First-principles data

compound, symmetry, system, functional, result
molybdenum disilicide, I4/mmm, "C11b-type, sheared along [11̄1] on the (110) plane, remaining stresses relaxed to zero", r²SCAN, length of the most stretched Si–Si bond at 17.5% shear strain 2.876 Å; length of the most stretched Si–Si bond at 21% shear strain 2.929 Å; length of the most stretched Si–Si bond at 24.5% shear strain 2.980 Å; length of the most stretched Si–Si bond at 28% shear strain 3.030 Å; length of the most stretched Si–Si bond at 31.5% shear strain 3.072 Å
silicon, Fd3̄m, "ordered Ge-for-Si substitution (1 per 8 Si sites), cell formula Si₇Ge, SG P4̄3m, charge 0, tensile axis [111], other σij = 0", r²SCAN, bond length d of the most stretched Si–Si pair at a tensile strain of 12.5% 2.607 Å; bond length d of the most stretched Si–Si pair at a tensile strain of 15% 2.676 Å; bond length d of the most stretched Si–Si pair at a tensile strain of 17.5% 2.751 Å; bond length d of the most stretched Si–Si pair at a tensile strain of 18.8% 2.794 Å; bond length d of the most stretched Si–Si pair at a tensile strain of 20% 2.830 Å; bond length d of the most stretched Si–Si pair at a tensile strain of 21.2% 2.878 Å
cobalt disilicide, Fm3̄m, "CaF2 prototype, tensile axis ∥ [111], constant hydrostatic P = 8 GPa, other σij relaxed, σ = ε = 0 under pressure alone", r²SCAN, bond length d of the most stretched Si–Si pair at a tensile strain of 0% 2.624 Å; bond length d of the most stretched Si–Si pair at a tensile strain of 1% 2.642 Å; bond length d of the most stretched Si–Si pair at a tensile strain of 2.5% 2.669 Å; bond length d of the most stretched Si–Si pair at a tensile strain of 5% 2.718 Å; bond length d of the most stretched Si–Si pair at a tensile strain of 7.5% 2.776 Å; bond length d of the most stretched Si–Si pair at a tensile strain of 8.8% 2.806 Å
titanium disilicide, Fddd, "C54-type structure, setting with b < a < c, sheared along [110] on the (001) plane, remaining stresses relaxed to zero", r²SCAN, length of the most stretched Si–Si bond at 28% shear strain 3.061 Å
tungsten disilicide, I4/mmm, "C11b-type, sheared along [100] on the (001) plane, remaining stresses relaxed to zero", r²SCAN, length of the most stretched Si–Si bond at 17.5% shear strain 2.826 Å; length of the most stretched Si–Si bond at 21% shear strain 2.875 Å